DFT results

We ran r2SCAN on an In atom (neighbours O at 2.04, 2.06, 2.13, 2.21 and 2.23 Å; nearest metal Ga at 3.13 Å) in a-InGaZnO₄ (low density, 4.75 g/cc) (quenched, defect-free, sample ID 6) (remark: not checked against measurements; a learned potential made the glass) and found that its initial-state contribution to the In 1s binding energy shift from the average over In atoms in the defect-free film is -0.44 eV.